[hybrid DFT (HSE06)] 4H-silicon carbide, Al interstitial (remark: a lower state may be missing; may be too deep; a charge may not be stable; the host's gap may be too narrow; a less sure level; this method missed its lab check): (2+/3+) charge transition level above the VBM = 2.32 eV, (2+/3+) charge transition level below the CBM = 0.82 eV, (+/2+) charge transition level above the VBM = 2.33 eV, (+/2+) charge transition level below the CBM = 0.81 eV